Simulation summary

crystal & space group & system & theory & remark & result \\
\hline
monoclinic GaIn$_{3}$LiP$_{3}$TeS & #5 & - & r²SCAN+rVV10 & - & max. principal κ$_{L}$ (300 K, BTE, r2SCAN) 11.18 W/m·K \\
CsIn5Te8 & P2 & temperature: 300 & r²SCAN+rVV10 & - & max. principal κ$_{L}$ (300 K, BTE, r2SCAN) 1.15 W/m·K; κ$_{L}$ (avg., isotopically pure, 300 K, r2SCAN-BTE) 0.87 W/m·K; four-phonon contribution to the total scattering rate of heat-carrying phonons at 300 K (BTE, r2SCAN) 15.9 %; phonon mean free path at which the normalized cumulative κ$_{L}$ reaches 0.5 (BTE with r2SCAN, T = 300 K) 14.0 nm; a-axis lattice thermal conductivity at 300 K (r2SCAN, phonon BTE) 1.15 W/m·K; b-axis lattice thermal conductivity at 300 K from the Boltzmann transport equation with r2SCAN 1.12 W/m·K \\
trigonal SnCu$_{2}$BaTe$_{4}$ & #152 & temperature: 300 & r²SCAN+rVV10 & - & max. principal κ$_{L}$ (300 K, BTE, r2SCAN) 0.76 W/m·K; κ$_{L}$ (avg., isotopically pure, 300 K, r2SCAN-BTE) 0.73 W/m·K; four-phonon contribution to the total scattering rate of heat-carrying phonons at 300 K (BTE, r2SCAN) 11.7 %; phonon mean free path at which the normalized cumulative κ$_{L}$ reaches 0.5 (BTE with r2SCAN, T = 300 K) 39.3 nm; a-axis lattice thermal conductivity at 300 K (r2SCAN, phonon BTE) 0.70 W/m·K; b-axis lattice thermal conductivity at 300 K from the Boltzmann transport equation with r2SCAN 0.70 W/m·K \\
RbNaMgBr2Cl2 & Pmc21 & temperature: 300 & DFT (r2SCAN) & - & max. principal κ$_{L}$ (300 K, BTE, r2SCAN) 1.00 W/m·K; κ$_{L}$ (avg., isotopically pure, 300 K, r2SCAN-BTE) 0.70 W/m·K; four-phonon contribution to the total scattering rate of heat-carrying phonons at 300 K (BTE, r2SCAN) 11.5 %; phonon mean free path at which the normalized cumulative κ$_{L}$ reaches 0.5 (BTE with r2SCAN, T = 300 K) 7.6 nm; a-axis lattice thermal conductivity at 300 K (r2SCAN, phonon BTE) 1.00 W/m·K; b-axis lattice thermal conductivity at 300 K from the Boltzmann transport equation with r2SCAN 0.54 W/m·K \\
CsLuMg6S8 & R-3m & temperature: 300 & DFT (r2SCAN) & - & max. principal κ$_{L}$ (300 K, BTE, r2SCAN) 10.39 W/m·K; κ$_{L}$ (avg., isotopically pure, 300 K, r2SCAN-BTE) 8.20 W/m·K; four-phonon contribution to the total scattering rate of heat-carrying phonons at 300 K (BTE, r2SCAN) 10.0 %; phonon mean free path at which the normalized cumulative κ$_{L}$ reaches 0.5 (BTE with r2SCAN, T = 300 K) 26.6 nm; a-axis lattice thermal conductivity at 300 K (r2SCAN, phonon BTE) 10.39 W/m·K; b-axis lattice thermal conductivity at 300 K from the Boltzmann transport equation with r2SCAN 10.39 W/m·K \\
rhombohedral AlSiSe & #166 & temperature: 300 & r²SCAN+rVV10 & - & max. principal κ$_{L}$ (300 K, BTE, r2SCAN) 36.02 W/m·K; κ$_{L}$ (avg., isotopically pure, 300 K, r2SCAN-BTE) 27.30 W/m·K; four-phonon contribution to the total scattering rate of heat-carrying phonons at 300 K (BTE, r2SCAN) 8.0 %; phonon mean free path at which the normalized cumulative κ$_{L}$ reaches 0.5 (BTE with r2SCAN, T = 300 K) 83.0 nm; a-axis lattice thermal conductivity at 300 K (r2SCAN, phonon BTE) 36.02 W/m·K; b-axis lattice thermal conductivity at 300 K from the Boltzmann transport equation with r2SCAN 36.02 W/m·K \\
tetragonal NiFeV$_{2}$Ge$_{2}$ & #115 & temperature: 300 & DFT (r2SCAN) & - & max. principal κ$_{L}$ (300 K, BTE, r2SCAN) 25.91 W/m·K; κ$_{L}$ (avg., isotopically pure, 300 K, r2SCAN-BTE) 26.11 W/m·K; four-phonon contribution to the total scattering rate of heat-carrying phonons at 300 K (BTE, r2SCAN) 3.0 %; phonon mean free path at which the normalized cumulative κ$_{L}$ reaches 0.5 (BTE with r2SCAN, T = 300 K) 59.1 nm; a-axis lattice thermal conductivity at 300 K (r2SCAN, phonon BTE) 25.91 W/m·K; b-axis lattice thermal conductivity at 300 K from the Boltzmann transport equation with r2SCAN 25.91 W/m·K \\
orthorhombic TaSn$_{2}$Pb$_{4}$AsO$_{13}$ & #31 & - & DFT (r2SCAN) & - & max. principal κ$_{L}$ (300 K, BTE, r2SCAN) 1.21 W/m·K \\
BeGa2O4 & R-3 & temperature: 300 & DFT (r2SCAN) & - & max. principal κ$_{L}$ (300 K, BTE, r2SCAN) 19.44 W/m·K; κ$_{L}$ (avg., isotopically pure, 300 K, r2SCAN-BTE) 14.36 W/m·K; four-phonon contribution to the total scattering rate of heat-carrying phonons at 300 K (BTE, r2SCAN) 4.6 %; phonon mean free path at which the normalized cumulative κ$_{L}$ reaches 0.5 (BTE with r2SCAN, T = 300 K) 110.4 nm; a-axis lattice thermal conductivity at 300 K (r2SCAN, phonon BTE) 11.61 W/m·K; b-axis lattice thermal conductivity at 300 K from the Boltzmann transport equation with r2SCAN 11.61 W/m·K \\
cubic Gd$_{2}$Ge$_{2}$O$_{7}$ & #227 & temperature: 300 & DFT (r2SCAN) & without scattering by spins & max. principal κ$_{L}$ (300 K, BTE, r2SCAN) 6.37 W/m·K; κ$_{L}$ (avg., isotopically pure, 300 K, r2SCAN-BTE) 6.44 W/m·K; a-axis lattice thermal conductivity at 300 K (r2SCAN, phonon BTE) 6.37 W/m·K; b-axis lattice thermal conductivity at 300 K from the Boltzmann transport equation with r2SCAN 6.37 W/m·K; lattice thermal conductivity along the c axis at 300 K (BTE, r2SCAN) 6.37 W/m·K \\
triclinic CrAlP$_{2}$O$_{2}$N$_{4}$ & #2 & temperature: 300, grain: 20 & DFT (r2SCAN) & without scattering by spins & max. principal κ$_{L}$ (300 K, BTE, r2SCAN) 70.64 W/m·K; κ$_{L}$ (avg., isotopically pure, 300 K, r2SCAN-BTE) 58.07 W/m·K; a-axis lattice thermal conductivity at 300 K (r2SCAN, phonon BTE) 47.71 W/m·K; b-axis lattice thermal conductivity at 300 K from the Boltzmann transport equation with r2SCAN 70.42 W/m·K; lattice thermal conductivity along the c axis at 300 K (BTE, r2SCAN) 57.91 W/m·K \\
trigonal AlGaBe$_{6}$Ag$_{2}$O$_{10}$ & #164 & temperature: 300 & DFT (r2SCAN) & - & max. principal κ$_{L}$ (300 K, BTE, r2SCAN) 66.62 W/m·K; κ$_{L}$ (avg., isotopically pure, 300 K, r2SCAN-BTE) 48.99 W/m·K; four-phonon contribution to the total scattering rate of heat-carrying phonons at 300 K (BTE, r2SCAN) 4.6 %; phonon mean free path at which the normalized cumulative κ$_{L}$ reaches 0.5 (BTE with r2SCAN, T = 300 K) 34.2 nm; a-axis lattice thermal conductivity at 300 K (r2SCAN, phonon BTE) 66.62 W/m·K; b-axis lattice thermal conductivity at 300 K from the Boltzmann transport equation with r2SCAN 66.62 W/m·K \\
orthorhombic MnBe$_{2}$Te$_{3}$ & #44 & temperature: 300 & r²SCAN+rVV10 & without scattering by spins & max. principal κ$_{L}$ (300 K, BTE, r2SCAN) 17.80 W/m·K; κ$_{L}$ (avg., isotopically pure, 300 K, r2SCAN-BTE) 16.59 W/m·K; a-axis lattice thermal conductivity at 300 K (r2SCAN, phonon BTE) 13.50 W/m·K; b-axis lattice thermal conductivity at 300 K from the Boltzmann transport equation with r2SCAN 17.80 W/m·K; lattice thermal conductivity along the c axis at 300 K (BTE, r2SCAN) 15.05 W/m·K \\
Tl6UO12 & R-3 & temperature: 300 & DFT (r2SCAN) & - & max. principal κ$_{L}$ (300 K, BTE, r2SCAN) 2.77 W/m·K; κ$_{L}$ (avg., isotopically pure, 300 K, r2SCAN-BTE) 2.40 W/m·K; four-phonon contribution to the total scattering rate of heat-carrying phonons at 300 K (BTE, r2SCAN) 10.0 %; phonon mean free path at which the normalized cumulative κ$_{L}$ reaches 0.5 (BTE with r2SCAN, T = 300 K) 23.0 nm; a-axis lattice thermal conductivity at 300 K (r2SCAN, phonon BTE) 2.21 W/m·K; b-axis lattice thermal conductivity at 300 K from the Boltzmann transport equation with r2SCAN 2.21 W/m·K \\
Zn$_{2}$SiO$_{4}$ phase III & - & - & DFT (r2SCAN) & - & max. principal κ$_{L}$ (300 K, BTE, r2SCAN) 12.71 W/m·K; r2SCAN gain in phonon thermal conductivity at 300 K with all elements monoisotopic 2.9 % \\
orthorhombic Au$_{2}$PdSiSe$_{4}$ & #72 & temperature: 300 & r²SCAN+rVV10 & - & max. principal κ$_{L}$ (300 K, BTE, r2SCAN) 2.92 W/m·K; κ$_{L}$ (avg., isotopically pure, 300 K, r2SCAN-BTE) 2.18 W/m·K; four-phonon contribution to the total scattering rate of heat-carrying phonons at 300 K (BTE, r2SCAN) 19.1 %; phonon mean free path at which the normalized cumulative κ$_{L}$ reaches 0.5 (BTE with r2SCAN, T = 300 K) 24.7 nm; a-axis lattice thermal conductivity at 300 K (r2SCAN, phonon BTE) 0.78 W/m·K; b-axis lattice thermal conductivity at 300 K from the Boltzmann transport equation with r2SCAN 2.65 W/m·K \\